Formula; System; Theory; Remark; Result
gaseous LiI; name: lithium iodide; r2SCAN-D4//ωB97X-D3(BJ); not checked against measurements; "vertical ionization energy 8.46 eV; adiabatic ionization energy 8.23 eV; vertical electron affinity 0.70 eV; adiabatic electron affinity 0.78 eV; anion vertical detachment energy 0.79 eV"
gaseous MoCl3(NH2); name: amidotrichloromolybdenum; B2GP-PLYP-D3(BJ)//ωB97X-D3(BJ); not checked against measurements; "vertical ionization energy 8.09 eV; adiabatic ionization energy 7.82 eV; vertical electron affinity 1.40 eV; adiabatic electron affinity 2.29 eV; anion vertical detachment energy 3.20 eV"
gaseous SiF3(SH); name: trifluoro(sulfanyl)silane; B2GP-PLYP-D3(BJ)//ωB97X-D3(BJ); not checked against measurements; "vertical ionization energy 11.11 eV; adiabatic ionization energy 10.57 eV; adiabatic electron affinity (the anion is in loosely held pieces) 0.06 eV; anion vertical detachment energy (the anion is in loosely held pieces) 3.35 eV"
gaseous MoH(CO)3; name: tricarbonylhydridomolybdenum; PBE0-D3(BJ)//ωB97X-D3(BJ); not checked against measurements; "vertical ionization energy 8.27 eV; adiabatic ionization energy 7.23 eV; vertical electron affinity 2.23 eV; adiabatic electron affinity 2.95 eV; anion vertical detachment energy 3.35 eV"
gaseous BMe2(SiCl3); name: dimethyl(trichlorosilyl)borane; r2SCAN-D4//ωB97X-D3(BJ); not checked against measurements; "vertical ionization energy 9.58 eV; adiabatic ionization energy 8.82 eV; vertical electron affinity 0.54 eV; adiabatic electron affinity 1.19 eV; anion vertical detachment energy 1.70 eV"
gaseous Cp; name: cyclopentadienyl radical; CCSD(T)//ωB97X-D3(BJ); not checked against measurements; "vertical ionization energy 8.53 eV; vertical electron affinity 1.63 eV; anion vertical detachment energy 2.00 eV"
gaseous TaEt; name: ethyltantalum; CCSD(T)//ωB97X-D3(BJ); not checked against measurements; "vertical ionization energy 6.88 eV; adiabatic ionization energy (the cation is rearranged) 6.72 eV; vertical electron affinity 0.51 eV; adiabatic electron affinity 0.61 eV; anion vertical detachment energy 0.65 eV"
gaseous LiBr; name: lithium bromide; PBE0-D3(BJ)//ωB97X-D3(BJ); not checked against measurements; "vertical ionization energy 9.24 eV; adiabatic ionization energy 9.00 eV; vertical electron affinity 0.71 eV; adiabatic electron affinity 0.75 eV; anion vertical detachment energy 0.79 eV"
gaseous SbMe2(iPr); name: isopropyldimethylantimony; CCSD(T)//ωB97X-D3(BJ); not checked against measurements; "vertical ionization energy 8.20 eV; adiabatic ionization energy 7.72 eV"
gaseous Zr(O)H2; name: dihydridooxozirconium; B2GP-PLYP-D3(BJ)//ωB97X-D3(BJ); not checked against measurements; "vertical ionization energy 10.05 eV; adiabatic ionization energy (the cation is rearranged) 7.54 eV; vertical electron affinity 1.19 eV; adiabatic electron affinity 1.32 eV; anion vertical detachment energy 1.36 eV"
gaseous Mg(CF3)Cl; name: chloro(trifluoromethyl)magnesium; r2SCAN-D4//ωB97X-D3(BJ); not checked against measurements; "vertical ionization energy 10.39 eV; adiabatic ionization energy 9.67 eV; vertical electron affinity 0.50 eV; adiabatic electron affinity 1.33 eV; anion vertical detachment energy 2.01 eV"
gaseous Ta(NtBu)(NMe2); name: (tert-butylimido)(dimethylamido)tantalum; r2SCAN-D4//ωB97X-D3(BJ); not checked against measurements; "vertical ionization energy 5.89 eV; adiabatic ionization energy 5.80 eV; vertical electron affinity 0.43 eV; adiabatic electron affinity 0.57 eV; anion vertical detachment energy 1.01 eV"